Simulation summary

KAuO$_2$ (Immm) (temperature: 300) was studied in Boltzmann equation in PET-MAD, on a structure that the potential relaxed and DFT didn't, where its share of the lattice thermal conductivity that is tunnelling between modes at 300 K by the Boltzmann equation in a learned potential equals 5 %, its share of the heat-carrying phonons' scattering that is by four-phonon collisions at 300 K by the Boltzmann equation in a learned potential equals 17 % and its free path beyond which half of the heat is carried at 300 K by the Boltzmann equation in a learned potential equals 7.5 nm. When BaPb0.75Bi0.25O3 (alloy, I4/mcm) is measured, the density is 8.24 g/cm³. Within r²SCAN, Ba4Pb3BiO12 (P2/m) is found to have a density of 8.17 g/cm³, an energy above competing phases of -2 meV/atom, a cohesive energy of 4.60 eV/atom and a states at Fermi level of 0.05 per eV per atom. Er$_2$Rh$_3$Si (R-3m) (without spin polarization) was studied in GGA-PBE, where its density equals 10.81 g/cm³ and its states at Fermi level equals 0.55 per eV per atom. LiWF4 (Cmmm) was studied in r²SCAN+U, where its largest atomic moment equals 1.48 μB, its magnetisation equals 0.48 T and its lead of parallel spins over the best other order equals 1 meV per magnetic atom. Li$_4$Ta$_2$O$_7$ (P4mm) was studied in r²SCAN, where its formation energy equals -2.62 eV per atom. La$_2$AsH$_3$ (P-3m1) was studied in r²SCAN, where its magnetic moment equals 0.00 μB per atom. Within HSE, cubic RaPbSe₂ (Fm3̄m) is found to have a calculated band gap of 1.36 eV. Within GGA-PBE, tetragonal NdRu₂BeGaGe (P4mm) (remark: 4f moments left out) is found to have a magnetic moment of 0.00 μB per atom. In the lab, NbSe2 (P63/mmc) shows a density of 6.3 g/cm³. Within r²SCAN+rVV10, 2H-NbSe2 (P63/mmc) is found to have a density of 6.22 g/cm³, an energy above competing phases of -48 meV/atom, a cohesive energy of 5.07 eV/atom and a states at Fermi level of 0.33 per eV per atom. Within r²SCAN, KLaTc$_2$O$_6$ (Fm-3m) is found to have a magnetic moment of 0.00 μB per atom. Within r²SCAN+rVV10, orthorhombic ThI₂Cl₂ (Imma) is found to have a formation energy of -1.98 eV per atom. BaMo2O5(SeO3)2 (Cmc21) was studied in r²SCAN, where its density equals 4.43 g/cm³, its energy above competing phases equals -11 meV/atom and its cohesive energy equals 4.94 eV/atom. Within r²SCAN, CuHgSCl (P2/m) is found to have a magnetic moment of 0.00 μB per atom. KCuZnF6 (Imma) was studied in r²SCAN, where its formation energy equals -2.32 eV per atom. As measured, NaNbO3 (Pbcm) has a formation enthalpy of -1315.9 kJ/mol (298 K). Within r²SCAN, NaNbO$_3$ (Fd-3m) is found to have a formation energy of -2.62 eV per atom. Within r²SCAN+rVV10, BaPbBr$_4$ (P2$_1$/m) is found to have a magnetic moment of 0.00 μB per atom.